[optB86b-vdW] hexagonal Br2I3Nb (P63/mmc): crystallographic density D_x = 4.10 g/cc
[r²SCAN+U+V (U and V by linear response)] ZrCl3 (Pmmn), element: Zr: maximum atomic moment m_max within r²SCAN+U+V = 0.00 μB